{"formula": "AlPb2PS6", "sg": "Fm-3m", "xc": "DFT (PBEsol)", "lowest optical phonon at the zone centre (negative if imaginary) [cm⁻¹]": -162.3}
{"formula": "CdI2-type MgI2", "sg": "P-3m1", "xc": "DFT-LDA", "lowest optical phonon at the zone centre (negative if imaginary) [cm⁻¹]": 68.49}
{"formula": "ordered Si0.5Sn0.5", "sg": "Pmma", "case": "+1.5% biaxial strain parallel to (001), zero out-of-plane strain", "xc": "GFN1-xTB (tight binding)", "lowest optical phonon at the zone centre (negative if imaginary) [cm⁻¹]": 40.79}
{"formula": "GdYN2", "sg": "P-6m2", "case": "under 10 GPa pressure", "xc": "PET-OMat-S (machine-learned potential)", "lowest optical phonon at the zone centre (negative if imaginary) [cm⁻¹]": 151.2}
{"formula": "1T-HfS2", "case": "(0001)-plane biaxial strain: +1%", "xc": "PBE+D3(BJ)", "lowest optical phonon at the zone centre (negative if imaginary) [cm⁻¹]": 154.5}
{"formula": "Rb2Se", "sg": "P6_3/mmc", "case": "under 0.5 GPa pressure", "xc": "DFT (PBE)", "lowest optical phonon at the zone centre (negative if imaginary) [cm⁻¹]": 24.80}
{"formula": "PbMgSSe", "sg": "R3m", "xc": "SevenNet-l3i5 (machine-learned potential)", "lowest optical phonon at the zone centre (negative if imaginary) [cm⁻¹]": 55.83}
{"formula": "ThOs2Si2", "sg": "I4/mmm", "case": "+3% strain along the [001] axis, no transverse cell relaxation", "xc": "SevenNet-0 (machine-learned potential)", "lowest optical phonon at the zone centre (negative if imaginary) [cm⁻¹]": 49.67}
{"formula": "InGaY2N4", "sg": "P-42m", "xc": "DFT (PBE)", "lowest optical phonon at the zone centre (negative if imaginary) [cm⁻¹]": 122.5}
{"formula": "B1 AlN", "case": "(111)-plane biaxial strain: +0.8%", "xc": "MEAM (force field)", "lowest optical phonon at the zone centre (negative if imaginary) [cm⁻¹]": 420.0}
{"formula": "Mn3Cu3ZnAl5", "sg": "P4mm", "xc": "PET-OMat-S (machine-learned potential)", "lowest optical phonon at the zone centre (negative if imaginary) [cm⁻¹]": 64.04}
{"formula": "NbRu2Al", "sg": "P4/mmm", "case": "shear strain of +4.5% between the [110] and [001] directions", "xc": "PET-OMAD-S (machine-learned potential)", "lowest optical phonon at the zone centre (negative if imaginary) [cm⁻¹]": 161.8}
{"formula": "HgMgSeTe", "sg": "Pmm2", "xc": "DFT (r2SCAN)", "lowest optical phonon at the zone centre (negative if imaginary) [cm⁻¹]": 26.60}
{"formula": "SnCl4", "sg": "P2/c", "xc": "PBE+D3(BJ)", "lowest optical phonon at the zone centre (negative if imaginary) [cm⁻¹]": 42.28, "mean electronic relative permittivity": 3.479, "long-wavelength refractive index (mean over directions)": 1.865}
{"formula": "fct FePt", "xc": "SevenNet-0 (machine-learned potential)", "lowest optical phonon at the zone centre (negative if imaginary) [cm⁻¹]": 98.22}
{"formula": "ZnAl6SiN8", "sg": "Pm", "xc": "MACE-MPA-0+D3(BJ) (machine-learned potential)", "lowest optical phonon at the zone centre (negative if imaginary) [cm⁻¹]": 126.4}
{"formula": "YB6", "sg": "Pm-3m", "xc": "DFT (r2SCAN)", "lowest optical phonon at the zone centre (negative if imaginary) [cm⁻¹]": 118.0}
{"formula": "SiGe", "sg": "Ama2", "case": "-0.8% uniaxial strain along [100]", "xc": "GFN1-xTB (tight binding)", "lowest optical phonon at the zone centre (negative if imaginary) [cm⁻¹]": 58.72}
{"formula": "MnCl2", "case": "two-dimensional crystal", "xc": "PBEsol+U", "lowest optical phonon at the zone centre (negative if imaginary) [cm⁻¹]": 143.8}
{"formula": "cubic SrTiO3", "sg": "Pm-3m", "case": "+1% uniaxial strain along [001]", "xc": "vdW-DF", "lowest optical phonon at the zone centre (negative if imaginary) [cm⁻¹]": -208.2}
{"formula": "Zr3N4", "sg": "Fd-3m", "xc": "DFT (PBEsol)", "lowest optical phonon at the zone centre (negative if imaginary) [cm⁻¹]": 79.86, "birefringence (extraordinary less ordinary index)": 0.000}
{"formula": "bct C", "sg": "I4/mmm", "xc": "SevenNet-0 (machine-learned potential)", "lowest optical phonon at the zone centre (negative if imaginary) [cm⁻¹]": 779.9}
{"formula": "CaGa2P2", "sg": "P6_3/mmc", "case": "under 1 GPa pressure", "xc": "DFT (PBE)", "lowest optical phonon at the zone centre (negative if imaginary) [cm⁻¹]": 54.77}
{"formula": "Al3P2As", "sg": "P3m1", "xc": "DFT (PBEsol)", "lowest optical phonon at the zone centre (negative if imaginary) [cm⁻¹]": 75.03, "mean electronic relative permittivity": 8.703, "long-wavelength refractive index (mean over directions)": 2.950, "birefringence (extraordinary less ordinary index)": -0.001}